First-principles data

Formula & System & Theory & Remark & (-1/-2) charge transition level above the VBM of 4H-SiC [eV] \\
\hline
interstitial carbon near the interfaces of SiO$_{2}$ with the two polar faces of 4H-SiC (model 3) & 0.6 Å into amorphous SiO$_{2}$ from interface 2, C face (000$\bar{1}$) of 4H-SiC against SiO$_{2}$, bonded to 1 C + 1 O at charge +2 and to 1 C + 1 H + 1 O + 1 Si at charge -2 & HISS & one site in one model; a metastable level in HSE06; includes a wider rearrangement of the stack; the defect moves or rebonds away from this site; a charge may be bound only by the small cell; the same calculation in HSE06 missed its lab check & 3.14 \\